DFT results

| Compound | System | Theory | Remark | Result |
|---|---|---|---|---|
| Lu-substituted wurtzite GaN (33.3% cation-site substitution) | (0001)-oriented film at -2% biaxial strain, single Ga32Lu16N48 special quasirandom structure | r²SCAN+rVV10 | the same calculation in HSE06 missed its lab check | calculated VBM–CBM gap (counting any defect levels) 2.56 eV |
| zinc-blende-type AlN alloyed with Sc at a cation fraction of 37.5% | no applied stress, one SQS realization with cell contents Al30Sc18N48 | HSE06 on r²SCAN+rVV10 geometries | this method missed its lab check | calculated VBM–CBM gap (counting any defect levels) 4.03 eV |
| Hf0.5Zr0.5O2 in the monoclinic P21/c structure, Si content 6.25% of cation sites, uncompensated oxygen-vacancy content 3.12% of oxygen sites | no applied stress, one SQS realization with cell contents Hf15Zr15Si2O62 | DFT (LDA) | not checked against measurements | calculated VBM–CBM gap (counting any defect levels) 1.11 eV |
| h-BN-like Al0.75Sc0.25N with 16.7% Ga substitution on the cation sublattice, layers constrained to be planar | on a wurtzite-phase (0001) template at +3% epitaxial strain, single quasirandom Al28Sc12Ga8N48 supercell | HSE06 on r²SCAN+rVV10 geometries | this method missed its lab check | calculated VBM–CBM gap (counting any defect levels) 3.05 eV |
| AbC AcB-stacked antiparallel bilayer HfSe2 | +4% in-plane biaxial strain, sites labeled bottom to top, uppercase for anions and lowercase for cations | optB86b-vdW | not checked against measurements | calculated VBM–CBM gap 0.87 eV |
| zinc-blende-type GaN alloyed with Gd at a cation fraction of 8.33% | no applied stress, one SQS realization with cell contents Ga44Gd4N48 | DFT (LDA) | the same calculation in HSE06 missed its lab check; 4f levels left out | calculated VBM–CBM gap (counting any defect levels) 1.97 eV |
| w-Al0.75Sc0.25N with 12.5% Zr and 4.17% compensating vacancies on the cation sublattice | unstressed, one Al28Sc12Zr6N48 SQS, +P to −P along the lowest unconstrained path located, 48 f.u. switched | HSE06 on r²SCAN+rVV10 geometries | - | calculated VBM–CBM gap (at the transition state) 3.12 eV |
| AbA/BcB/AbA/CaC/AbA-stacked 5-layer WSe2 | registry given bottom first, anions in caps | r²SCAN+rVV10 | not checked against measurements | calculated VBM–CBM gap 1.24 eV |
| Ge:ZrO2 in the antipolar Pbca phase, 6.25 cation% Ge | no applied stress, one SQS realization with cell contents Zr30Ge2O64 | r²SCAN+rVV10 | not checked against measurements | calculated VBM–CBM gap (counting any defect levels) 3.84 eV |
| Mg-doped m-ZrO2 (P21/c), 6.25 cat% Mg, with 3.12% compensating O vacancies | +2% biaxial strain relative to the polar phase's (001) plane, lowest-energy orientation for this phase, one Zr30Mg2O62 SQS cell | DFT (r2SCAN) | not checked against measurements | calculated VBM–CBM gap (counting any defect levels) 4.10 eV |
| TiO2 in the rutile structure with Ti partially replaced by Ga and W (2 and 1, respectively, in 8 formula units) | lowest-energy configuration found, zero stress, space group C2 | HSE06 on r²SCAN+rVV10 geometries | not checked against measurements | calculated VBM–CBM gap 3.41 eV |
| antipolar orthorhombic (Pbca) Hf0.5Zr0.5O2 with Sn on 12.5% of the cation sites | stress-free, one quasi-random Hf14Zr14Sn4O64 cell | DFT (r2SCAN) | not checked against measurements | calculated VBM–CBM gap (counting any defect levels) 4.28 eV |